Computed values

| Crystal | Case | Method | Remark | Result |
|---|---|---|---|---|
| HfO2 in the polar orthorhombic (Pca2₁) phase with anion-site N (3.12%) and compensating vacancies on 1.56% of the O sites | epitaxially constrained to the polar phase's +2% biaxially strained (111) plane, in its own most stable orientation, Hf32O61N2 cell | r2SCAN | not checked against measurements | calculated band gap (counting any defect levels) 3.9 eV |
| antipolar orthorhombic (Pbca) ZrO2 | clamped to the polar phase's (011) plane at -3% biaxial strain, in its own lowest orientation | HSE06 on r2SCAN+rVV10 geometries | not checked against measurements | calculated band gap 5.5 eV |